compound	symmetry	system	method	remark	result
tetragonal TiAlN2	I41/amd, tetragonal	palladium substituting for nitrogen, atomically ordered alloy	PBEsol on r2SCAN geometries	not checked against measurements	E_sol(Pd) vs. bulk Pd and N2 8.09 eV
H-terminated Si0.5Ge0.5(100)-(2×1) with one H per dimer atom	-	etch step (*Si)SiH3 → *SiH + SiH2(g) (SiH2 leaving; once the site has reacted with 2 H2), at the Si initially bonded to H at 1.48, 1.48 and 1.49 Å and to Si at 2.35 Å, breaking its 1.48 Å and 2.35 Å bonds, 1.22 nm² cell	HSE06-D3(BJ)//r2SCAN+rVV10	its k-points omit Γ, so the gap may be too wide; may include the relief of strain in an etched pit; one random arrangement of the alloy	calculated post-step slab gap (thin slab, incl. surface states, free of gaseous products) 2.23 eV; E_HOMO − E_vac of the slab (after the step, any gaseous product desorbed) -5.29 eV; bottom of the slab's unoccupied states relative to vacuum at the end of the step, with any evolved gas removed -3.07 eV
otherwise H-terminated Ge(001)-(2×1)	-	reaction SiHCl3(g) → SiHCl2* + Cl* (dissociative adsorption; SiHCl2 goes to the Ge atom and Cl to the Ga atom) at the two atoms of one dimer (bare Ge and bare Ga), slab model with a 2.56 nm² lateral cell	HSE06-D3(BJ)//r2SCAN+rVV10	not checked against measurements	adsorption energy of the reactant before it reacts (negative values mean binding) -0.69 eV
bare α-Al2O3(1-102) slab	-	ordered monolayer of the sulfonic acid C10H5F17O3S (R-SO3H → RSO3* + H*, R = 1H,1H,2H,2H-perfluorodecyl, H* on a surface anion), 3.08 × 10¹⁴ molecules/cm², 3 per cell	rev-vdW-DF2	this kind of calculation missed its lab check; such changes were mostly too negative	work function change upon coating (vacuum level shift, no band bending) 0.60 eV
SiO2 layer on Si(001) (model no. 3)	-	Si dangling bond (backed by three Si, a centre of the Pb family) near the interface, 0.9 Å into the Si from interface 1, total charge 0, reaction: Si-F → bare Si + F in a nearby bond	r2SCAN + transition-state theory with a kT/h prefactor	one path at one site in one model; more than one step, with one saddle converged; a lower spin state wasn't relaxed; not checked against measurements	log10 of the forward rate per second at 125 °C -23.2; log10 of the forward rate per second at 400 °C -8.2; lg k_r at 125 °C, k_r in s⁻¹ -1.4; lg k_r at 400 °C, k_r in s⁻¹ 4.7
the gas-phase protolysis HfHCl3 + H2 → HfH2Cl2 + HCl	-	-	collision-limit rate theory on ωB97M-V//ωB97X-D3(BJ)	this method missed its lab check on rates; no saddle was found, and the real rate may be far lower	decadic logarithm of an upper limit on the probability that a collision results in reaction at 100 °C in the high-pressure limit -26.4; decadic logarithm of an upper limit on the probability that a collision results in reaction at 200 °C in the high-pressure limit -20.6; decadic logarithm of an upper limit on the probability that a collision results in reaction at 300 °C in the high-pressure limit -16.9; decadic logarithm of an upper limit on the probability that a collision results in reaction at 400 °C in the high-pressure limit -14.2
freestanding Hf0.5Zr0.5O2 membrane with (011) faces and 8 cation layers, derived from the polar oIII polymorph (Pca2_1)	-	polar c axis, alternating Hf and Zr planes, 1×2 supercell, 3 F⁻ adsorbed on the positive surface and 3 O replaced by F on the negative surface per 75 Å² cell	PBEsol on r2SCAN+rVV10 geometries	not checked against measurements; includes the effect of the field from its faces' net charge; the bare film is only metastable; it may have no barrier to the lower form; only metastable	per-pair energy of placing charges on the bare film's surfaces by reaction with HF and elimination of H2O (negative means energetically favourable) -3.037 eV
nitrided SiO2 on the polar faces of 4H-SiC	-	C atom (bonded to 1 O at 1.47 Å and 3 Si at 1.93 to 1.98 Å; 2.5 Å from the defect's centre; 0.6 Å into the 4H-SiC from the interface at the C face (000-1) of 4H-SiC) at interstitial H (charge +1; 2.3 Å into the 4H-SiC from the interface at the C face (000-1) of 4H-SiC) in a stack	PBEsol ΔSCF on HSE06 geometries	atoms' shifts narrowly missed their lab check; one small model of the interface; not converged with the cell's size	C 1s CLS vs. the mean BE inside defect-free 4H-SiC 2.79 eV; initial-state contribution to the C 1s core-level shift relative to the mean line position inside defect-free 4H-SiC 2.61 eV